Calculated properties

Formula, System, Functional, C–H interatomic distance for the bond that reacts in the first reactant [angstrom], Mayer bond order of the reacting C-H bond in the first reactant, Cu Hirshfeld charge (first reactant) [e], Hirshfeld (stockholder) charge on the carbon atom at the site of reaction in the first reactant [e]
gas-phase abstraction Cu(P(CH3)3)(acac) + Cl → Cu(CH3C(O)CHC(CH2)O)(P(CH3)3) + HCl, acac: acetylacetonate, ωB97X-D3(BJ), 1.10, 0.96, 0.29, -0.12